Calculated properties

- tetragonal Ta-Cr-Ir compound TaCrIr6 [P4/mmm, #123]: r²SCAN near-Fermi-level density of states (DOS, window half-width ≈ 0.2 eV) 0.617 states/eV per atom, spin polarisation of the electronic states near the Fermi level 36.28 %, maximum site-projected spin moment 2.537 μB
- tetragonal lanthanum nickel sulfide (La3Ni2S6) [I4/mmm, #139]: rMS-RPBEl near-Fermi-level density of states (DOS, window half-width ≈ 0.4 eV) 0.445 states/eV per atom
- tetragonal Pd-Ni-Au compound Pd3NiAu2 [P4/mmm, #123]: EAM (force field) lowest zone-center optical phonon frequency (negative if imaginary) 53.14 cm⁻¹
- tetragonal aluminum bismuth telluride (Al3BiTe2) [I4/mmm, #139]: LAK average volume per atom 26 Å3/atom